First-principles data

hexagonal HfPt₂Zn₃ in No. 191 | DFT-r2SCAN | plasma energy 4.96 eV | root-mean-square Fermi velocity 5.00 ×10⁵ m/s | ρ0λ product 11.8 ×10⁻¹⁶ Ω m² | lowest Drude plasma frequency 3.71 eV | maximum plasma frequency 6.80 eV | ρλ product along the best axis 7.33 ×10⁻¹⁶ Ω m²
monoclinic Co₄Ga₂Sc₃ in No. 12 | DFT-r2SCAN | spontaneous magnetization 0.40 T | DOS spin polarization at EF -30 %
tetragonal Ag₂AsCsO₄ in No. 121 | DFT-r2SCAN | in-plane electron effective mass m*ab 0.32 m0 | c-axis electron effective mass 0.35 m0
Ba4Pd2Au in I-42d | DFT-r2SCAN | avg. Bader vol. (Ba) 30.3 Å³ | avg. Bader vol. (Pd) 39.9 Å³ | avg. Bader vol. (Au) 41.4 Å³